{"formula": "Au2Se3Si", "sg": "Imm2, #44", "xc": "r²SCAN", "mean atomic volume [Å3/atom]": 24.4}
{"formula": "CsS2Y", "sg": "P63/mmc, #194", "xc": "PET-OMat-S (machine-learned potential)", "remark": "without LO-TO splitting", "top zone-centre optical mode [cm^-1]": 295}
{"formula": "Au2SeTe2", "sg": "C2/m, #12", "xc": "PET-MAD-S 1.6 (machine-learned potential)", "remark": "without LO-TO splitting", "top zone-centre optical mode [cm^-1]": 126}
{"formula": "Cs3F4Tl", "sg": "R3m, #160", "case": "-1% biaxial strain in the (0001) plane", "xc": "HSE06", "(0001) out-of-plane strain [%]": 1.051}
{"formula": "As2BeGe2P2Zn", "sg": "P1, #1", "xc": "PET-OMAD-S+D3(BJ) (machine-learned potential)", "polycrystalline shear wave velocity [km s⁻¹]": 3.164, "Debye temperature (elastic) [K]": 392.0}
{"formula": "Al2GaP2Sb", "sg": "Imm2, #44", "xc": "HSEsol", "calculated electronic band gap [eV]": 1.39}
{"formula": "Na2Se4SnZr", "sg": "P2/m, #10", "xc": "PBEsol", "mean atomic volume [Å3/atom]": 24.3}
{"formula": "Al2Ga3P4Sb", "sg": "R3m, #160", "xc": "TM", "remark": "doubtful: the cell isn't fully relaxed", "mean atomic volume [Å3/atom]": 21.6}
{"formula": "Mg3O4Zn", "sg": "Cmmm, #65", "xc": "r²SCAN", "mean atomic volume [Å3/atom]": 9.4}
{"formula": "lead disulfide", "sg": "P63mc, #186", "xc": "r2SCAN+D3(BJ)", "theoretical density [g/cm³]": 6.203, "average nearest-neighbour interatomic distance [angstrom]": 2.684, "cell length a [angstrom]": 3.821, "unit cell dimension c [angstrom]": 11.49, "mean bond length at the Pb site for 6-fold coordination [angstrom]": 2.685}
{"formula": "SSeZn2", "sg": "I-42d, #122", "xc": "DD-RSH-CAM", "calculated Eg (direct) [eV]": 3.326}
{"formula": "FePdPt2", "sg": "P4/mmm, #123", "xc": "r²SCAN", "mean density of states in a window of roughly ±0.2 eV centred on EF [states/eV per atom]": 0.651, "largest local spin magnetic moment μ_spin [μB]": 3.570}
{"formula": "Cu2FeGa4", "sg": "I4/mmm, #139", "case": "-3% biaxial strain in the (100) plane", "xc": "MACE-MPA-0 (machine-learned potential)", "mean atomic volume [Å3/atom]": 14.0}
{"formula": "magnesium scandium selenide", "sg": "R-3m, #166", "xc": "LDA", "mean atomic volume [Å3/atom]": 26.0}
{"formula": "As3Fe8Sb", "sg": "I4mm, #107", "xc": "r²SCAN", "theoretical density [g/cm³]": 7.484, "average nearest-neighbour interatomic distance [angstrom]": 2.483, "cell length a [angstrom]": 5.496, "unit cell dimension c [angstrom]": 11.65, "mean bond length at the As site for 9-fold coordination [angstrom]": 2.640, "mean bond length at the Sb site for 9-fold coordination [angstrom]": 2.687}
{"formula": "NiAs-type scandium monotelluride", "case": "+1% uniaxial strain along [1-100]", "xc": "LDA", "remark": "doubtful", "Fermi velocity averaged over the Fermi surface [10⁵ m/s]": 3.126}